Calculated properties

the gas-phase reaction SiCl(CH3)3 + SiF(OSiH3)3 → SiF(CH3)3 + SiCl(OSiH3)3 (second reactant: a molecular model of a fluoride; surface modeled: silica) was studied in PBE0-D3(BJ)//ωB97X-D3(BJ) (remark: not checked against measurements), where its activation enthalpy at 298 K (from separated reactants, singlet path) equals 152.7 kJ/mol.
Within CCSD(T)//PBE0-D3(BJ), the gas-phase reaction Sn(OEt)2 → Sn(OH)(OEt) + C2H4 (remark: not checked against measurements) is found to have an activation enthalpy at 298 K (one step) of 260.8 kJ/mol.
Within r2SCAN-D4//ωB97X-D3(BJ), the gas-phase protolysis SiH3N(CH3)2 + CH3OH → SiH2(N(CH3)2)(OCH3) + H2 (remark: the same calculation in ωB97M-V missed its lab check on activation energies) is found to have an activation enthalpy at 298 K (from separated reactants, singlet path) of 94.6 kJ/mol.
the gas-phase reaction Al(CH2CHCH2)I2 → AlI + CH2CHCH2I was studied in r2SCAN-D4//PBE0-D3(BJ) (remark: the same calculation in ωB97M-V missed its lab check on main-group barriers; the saddle lies below the separated products; a bond opens before this saddle, over an unknown barrier), where its activation enthalpy at 298 K (one step) equals 231.0 kJ/mol.